N6NbTa3Ti2 (R3), lattice fixed to that of Ti2NbMo3N6 / HSE06 / N(E) within ~0.4 eV of EF: 0.276 states/eV per atom
AlGa3N2P2 (I4/mmm) / HSE06 / N(E) within ~0.4 eV of EF: 0.250 states/eV per atom / ω_max(Γ) of the simulation cell: 450.6 cm⁻¹
Rh5Zn (P4/mmm) / HSE06 / N(E) within ~0.4 eV of EF: 0.805 states/eV per atom
Nb4S3Se2Te3 (P3m1) / rVV10 / N(E) within ~0.4 eV of EF: 0.811 states/eV per atom
C2Cr2NTa (Amm2) / r2SCAN / N(E) within ~0.4 eV of EF: 0.310 states/eV per atom / ω_max(Γ) of the simulation cell: 694.1 cm⁻¹
Cd3Mn3S2Se4 (P-3m1) / TM (remark: not the ground state) / N(E) within ~0.4 eV of EF: 0.262 states/eV per atom / electron spin polarization in an energy window around EF: 14.03 % / maximum spin magnetic moment on a single atom: 4.230 Bohr magnetons
C4TiV3 (Pmm2) / LDA / N(E) within ~0.4 eV of EF: 0.622 states/eV per atom
AlMnRu2 (R-3m) / rev-vdW-DF2 / N(E) within ~0.4 eV of EF: 0.455 states/eV per atom / maximum spin magnetic moment on a single atom: 2.390 Bohr magnetons
CCrN2Nb2 (Immm), -3% equibiaxial strain in (010) / PBEsol / N(E) within ~0.4 eV of EF: 0.479 states/eV per atom / ω_max(Γ) of the simulation cell: 794.1 cm⁻¹ / maximum spin magnetic moment on a single atom: 1.766 Bohr magnetons / strain energy Es: 41.51 meV per atom / half-trace of the in-plane stress tensor (compression negative): -24.19 GPa
AlB8Ta3 (P6/mmm) / PBEsol / N(E) within ~0.4 eV of EF: 0.234 states/eV per atom
Ca3As2P (P-62m), -0.75% uniaxial strain along [0001] / rVV10 / N(E) within ~0.4 eV of EF: 0.089 states/eV per atom
BaTaO3 (Pm-3m) / PBEsol / N(E) within ~0.4 eV of EF: 0.228 states/eV per atom / arithmetic mean of the Voigt and Reuss shear moduli: 97.06 GPa / E_Hill: 250.2 GPa / elastic constant C11: 386.6 GPa / elastic constant C12: 102.5 GPa / elastic constant C44: 74.90 GPa
A15 IrMo3 / vdW-DF-C09 / N(E) within ~0.4 eV of EF: 1.117 states/eV per atom
TaMo5 (P2/m) / rVV10 / N(E) within ~0.4 eV of EF: 0.533 states/eV per atom
Al2Sn2SeS3 (Fmm2) / PBEsol / N(E) within ~0.4 eV of EF: 0.278 states/eV per atom / arithmetic mean of the Voigt and Reuss shear moduli: 17.42 GPa / E_Hill: 45.89 GPa / ω_max(Γ) of the simulation cell: 466.8 cm⁻¹ / enthalpy of mixing ΔH_mix from the I4/mcm end members AlSnS2 and AlSnSe2: -0.865 meV per atom / Poisson's ratio (Voigt–Reuss–Hill average): 0.318
Zr5TaAl3C3 (Cm) / PBEsol / N(E) within ~0.4 eV of EF: 0.452 states/eV per atom / arithmetic mean of the Voigt and Reuss shear moduli: 95.35 GPa / E_Hill: 232.4 GPa / ω_max(Γ) of the simulation cell: 641.5 cm⁻¹ / enthalpy of mixing ΔH_mix from the R3m end members Zr2AlC and Ta2AlC: -11.33 meV per atom / Poisson's ratio (Voigt–Reuss–Hill average): 0.219